crystal	space group	system	theory	remark	work function φ [eV]
Fe2CoPdNi2 intermetallic	-	(100)-oriented slab, roughly 11 angstroms thick, using the ordered phase's crystallographic axes, outermost nickel atoms replaced by iridium	DFT-HSE06	-	4.6
La2Ni	C2/m	(110) surface, 10.5 Å film	BLYP	-	1.4
MoFe2Al intermetallic	Fm-3m	(110) slab, slab thickness = 10.2 Å	PBEsol+SOC	not the ground state	4.8
Y3Al	Pm-3m	(111) surface, 10.9 Å film	DFT-HSE06	-	3.5